First-principles data

* Rb3CeAc2Se6 in C2/m: r²SCAN+rVV10 sizes of spin moments (with spin-orbit coupling, Ce) 1.01 μB, net spin moment (with spin-orbit coupling) 0.99 μB per formula unit
* Ca2Cu(Te2O4F2)(TeO3)2 in P-1: r²SCAN sizes of spin moments (with spin-orbit coupling, Cu) 0.66 μB
* VWCr2 in Fm-3m: r²SCAN sizes of spin moments (with spin-orbit coupling, V) 1.03 μB, sizes of spin moments (with spin-orbit coupling, W) 0.38 μB, sizes of spin moments (with spin-orbit coupling, Cr) 1.12 μB, net spin moment (with spin-orbit coupling) 0.66 μB per formula unit
* Na3PaU2N6 in C2/m: r²SCAN sizes of spin moments (with spin-orbit coupling, U) 0.84 μB
* Rb2USnSe4 in P2/m: r²SCAN+rVV10 sizes of spin moments (with spin-orbit coupling, U) 1.90 μB
* ScPuS3 in Pnma: r²SCAN sizes of spin moments (with spin-orbit coupling, Pu) 4.54 μB, net spin moment (with spin-orbit coupling) 4.84 μB per formula unit
* NaCeTeSe in R3m: r²SCAN+rVV10 sizes of spin moments (with spin-orbit coupling, Ce) 1.01 μB
* HfMnAl2 in P4/mmm: r²SCAN sizes of spin moments (with spin-orbit coupling, Mn) 3.61 μB
* CsLaMnTe3 in Cmcm: r²SCAN+rVV10 sizes of spin moments (with spin-orbit coupling, Mn) 4.31 μB
* Re2PCl13 in P21/m: r²SCAN+rVV10 sizes of spin moments (with spin-orbit coupling, Re) 1.31 μB
* KMnInI4 in P21/m: r²SCAN+U+rVV10 sizes of spin moments (with spin-orbit coupling, Mn) 4.49 μB
* WNi4Rh in C2/m: r²SCAN sizes of spin moments (with spin-orbit coupling, Rh) 0.38 μB, net spin moment (with spin-orbit coupling) 1.50 μB per formula unit
* RbTl2Cu2Br7 in R32: r²SCAN+rVV10 sizes of spin moments (with spin-orbit coupling, Cu) 0.45 μB, sizes of spin moments (with spin-orbit coupling, Br) 0.10 μB, net spin moment (with spin-orbit coupling) 1.94 μB per formula unit
* K4PtO4 in I4/m: r²SCAN sizes of spin moments (with spin-orbit coupling, Pt) 0.58 μB, sizes of spin moments (with spin-orbit coupling, O) 0.22 μB, net spin moment (with spin-orbit coupling) 1.75 μB per formula unit
* InRuSbO6 in P42nm: r²SCAN sizes of spin moments (with spin-orbit coupling, Ru) 1.15 μB
* HfMnRhIr in F-43m: r²SCAN sizes of spin moments (with spin-orbit coupling, Mn) 4.08 μB, sizes of spin moments (with spin-orbit coupling, Rh) 0.55 μB, sizes of spin moments (with spin-orbit coupling, Ir) 0.38 μB, net spin moment (with spin-orbit coupling) 4.98 μB per formula unit
* Cr2Ir3Zn in P4/mmm: r²SCAN sizes of spin moments (with spin-orbit coupling, Cr) 2.42 μB
* Fe2IrAl3 in P4/mmm: r²SCAN sizes of spin moments (with spin-orbit coupling, Fe) 2.25 μB
* TlEuOs2O8 in C2/c: r²SCAN sizes of spin moments (with spin-orbit coupling, Eu) 6.20 μB, sizes of spin moments (with spin-orbit coupling, Os) 0.44 μB
* Rb2UI5Cl in I4mm: r²SCAN+U sizes of spin moments (with spin-orbit coupling, U) 1.78 μB
* Co3Ir in I4/mmm: r²SCAN sizes of spin moments (with spin-orbit coupling, Co) 2.07 μB, sizes of spin moments (with spin-orbit coupling, Ir) 0.79 μB, net spin moment (with spin-orbit coupling) 6.71 μB per formula unit
* Y2UPuO8 in Pmmm: r²SCAN+U sizes of spin moments (with spin-orbit coupling, Pu) 3.46 μB, net spin moment (with spin-orbit coupling) 3.85 μB per formula unit
* BiPuO4 in I41/amd: r²SCAN+U sizes of spin moments (with spin-orbit coupling, Pu) 3.22 μB, net spin moment (with spin-orbit coupling) 3.03 μB per formula unit
* RbLiPuS3 in P21/m: r²SCAN+rVV10 sizes of spin moments (with spin-orbit coupling, Pu) 3.78 μB, net spin moment (with spin-orbit coupling) 3.86 μB per formula unit